DFT results

According to MVS, a (11-20)-oriented ordered In0.25Al0.75N surface (space group R3m) (6.4 Å thick layer) has an ionization potential of 5.54 eV.
According to HSE06 hybrid DFT, the (001) surface of Ba3Si2As4 (space group C2/c) (6.5 Å film) has an ionization potential of 3.97 eV.
At the BEEF-vdW level, a sheet of Zr2Sn3S3Se7 (space group Cm) (2 layers) (remark: doubtful) shows an ionization potential of 6.25 eV.
At the HISS level, a free-standing 2D crystal of AsP shows an ionization potential of 6.60 eV.
At the r2SCAN meta-GGA level, a (10-10)-oriented CrLiRb2I6 surface (space group P-3m1) (6.8 Å thick layer) shows an ionization potential of 5.53 eV.
At the r²SCAN+D4 level, a sheet of ZnB2C8N8 (space group P-3m1) (1 layer) shows an ionization potential of 10.12 eV.
At the HSEsol level, the (100) surface of barium cobaltate (BaCoO3) (space group Cmcm) (5.7 Å thick layer) (remark: doubtful: this k-mesh is coarse for a metal) shows an ionization potential of 5.06 eV.
At the mBEEF level, a (100)-oriented HgRb2GeSe4 surface (space group I-4) (15.5 Å thick layer) shows an ionization potential of 5.64 eV.
At the HSE12s level, a (010)-oriented ZnHg2Cd2S5 surface (space group Cm) (6.1 Å thick layer) shows an ionization potential of 6.40 eV.
According to HSE06 hybrid DFT, a (010)-oriented AlSr2GeP surface (space group P21/m) (4.2 Å thick layer) has an ionization potential of 2.61 eV.
According to GGA-PBEsol, a (001)-oriented IrYO4 surface (space group P21/c) (3.6 Å thick layer) has an ionization potential of 5.05 eV.
According to rMS-RPBEl, a (010)-oriented HgAg2GeS3Se surface (space group Cm) (11.9 Å thick layer) has an ionization potential of 5.85 eV.